crystal, case, theory, remark, result
As3≡Ga• dangling bond near the Al2O3/In0.5Ga0.5As(110) interface, "1.2 Å into the In0.5Ga0.5As from interface 1, the upper (110) face of In0.5Ga0.5As against Al2O3, total charge 0, reaction: Ga-H + H2O → Ga-OH + H2", DFT (r2SCAN), one path at one site in one model; not checked against measurements, forward barrier 0.81 eV
intact Si-N bond near the interface of nitrided SiO2 on Si(110), "0.2 Å into the amorphous SiO2 from interface 1, total charge 0, reaction: Si-N + H2 → Si-H + H-N", RPBE, one path at one site in one model; may include a change elsewhere in the stack; not checked against measurements, forward barrier 1.00 eV; reverse barrier 1.74 eV; reaction energy (final less initial state) -0.75 eV
ordinary bond between two Ge atoms near the GeO2/Ge(001) boundary in model 2, "0.0 Å into the Ge from interface 1, total charge 0, reaction: Ge-Ge + H2O → Ge-OH + H-Ge", RPBE, one path at one site in one model; the bonds that change differ from those named; not checked against measurements, forward barrier 1.59 eV; reverse barrier 0.90 eV; reaction energy (final less initial state) 0.69 eV